Calculated properties

* LiPbPuO$_5$ (C2/c): r2SCAN+U electron occupation of the 6s subshell per lead atom 1.8, VBM-referenced center of mass of the occupied Pb 6s partial DOS -5.01 eV, electron occupation of the 6p subshell per lead atom 0.8, VBM-referenced center of mass of the occupied Pb 6p partial DOS -2.78 eV, electron occupation of the 6d subshell per plutonium atom 1.7, VBM-referenced center of mass of the occupied Pu 6d partial DOS -3.54 eV
* Ba$_2$Ti$_6$O$_{11}$N$_2$ (Cm): r²SCAN electron occupation of the 2p subshell per nitrogen atom 4.1, VBM-referenced center of mass of the occupied N 2p partial DOS -1.67 eV
* Sc$_2$Pt$_9$Sb (P4/mmm): r²SCAN electron occupation of the 5p subshell per antimony atom 3.0, centre of gravity of the occupied Sb 5p states with respect to the Fermi energy -5.87 eV
* Rb$_3$PuO$_4$ (P2/c): r2SCAN+U electron occupation of the 2p subshell per oxygen atom 4.9, VBM-referenced center of mass of the occupied O 2p partial DOS -2.10 eV
* AlTi$_4$Te$_8$ (F$\bar{4}$3m): r2SCAN+rVV10 electron occupation of the 3p subshell per aluminum atom 1.8, electron occupation of the 3d subshell per titanium atom 2.8, VBM-referenced center of mass of the occupied Ti 3d partial DOS -1.82 eV, electron occupation of the 5s subshell per tellurium atom 1.8, VBM-referenced center of mass of the occupied Te 5s partial DOS -11.15 eV, electron occupation of the 5p subshell per tellurium atom 4.5
* Mg2Pd4SnBi (R-3m): r²SCAN electron occupation of the 4d subshell per palladium atom 9.5, centre of gravity of the occupied Pd 4d states with respect to the Fermi energy -3.24 eV, electron occupation of the 5s subshell per tin atom 1.4, centre of gravity of the occupied Sn 5s states with respect to the Fermi energy -8.33 eV, electron occupation of the 5p subshell per tin atom 3.1, centre of gravity of the occupied Sn 5p states with respect to the Fermi energy -3.77 eV
* Ti2NiRu (P4/mmm): r²SCAN electron occupation of the 3d subshell per titanium atom 2.8, centre of gravity of the occupied Ti 3d states with respect to the Fermi energy -2.52 eV, electron occupation of the 3d subshell per nickel atom 8.8, centre of gravity of the occupied Ni 3d states with respect to the Fermi energy -2.71 eV, electron occupation of the 4d subshell per ruthenium atom 7.4, centre of gravity of the occupied Ru 4d states with respect to the Fermi energy -3.19 eV
* U$_3$Pt$_3$Sb$_4$ (I$\bar{4}$3d): r²SCAN electron occupation of the 5s subshell per antimony atom 1.5, VBM-referenced center of mass of the occupied Sb 5s partial DOS -9.50 eV, electron occupation of the 5p subshell per antimony atom 3.3, VBM-referenced center of mass of the occupied Sb 5p partial DOS -2.99 eV
* La$_3$InO$_3$ (C2/m): r²SCAN electron occupation of the 5p subshell per indium atom 2.3, centre of gravity of the occupied In 5p states with respect to the Fermi energy -0.74 eV, electron occupation of the 2p subshell per oxygen atom 4.7, centre of gravity of the occupied O 2p states with respect to the Fermi energy -4.73 eV
* C$_{16}$H$_{16}$N$_2$ (Cc): r2SCAN+rVV10 electron occupation of the 2p subshell per carbon atom 2.8, VBM-referenced center of mass of the occupied C 2p partial DOS -5.42 eV, electron occupation of the 1s subshell per hydrogen atom 0.7, VBM-referenced center of mass of the occupied H 1s partial DOS -6.21 eV, electron occupation of the 2p subshell per nitrogen atom 3.2, VBM-referenced center of mass of the occupied N 2p partial DOS -5.19 eV
* LaRhF$_7$ (P2$_1$/c): r²SCAN electron occupation of the 2p subshell per fluorine atom 5.5, VBM-referenced center of mass of the occupied F 2p partial DOS -3.44 eV
* KC$_2$O$_2$N$_7$ (P2$_1$/c): r²SCAN electron occupation of the 2p subshell per nitrogen atom 3.1, VBM-referenced center of mass of the occupied N 2p partial DOS -4.81 eV
* C15H13Cl2NOS (P-1): r2SCAN+rVV10 electron occupation of the 2p subshell per carbon atom 2.8, VBM-referenced center of mass of the occupied C 2p partial DOS -5.55 eV, electron occupation of the 1s subshell per hydrogen atom 0.7, VBM-referenced center of mass of the occupied H 1s partial DOS -6.25 eV, electron occupation of the 2p subshell per oxygen atom 4.6, VBM-referenced center of mass of the occupied O 2p partial DOS -3.48 eV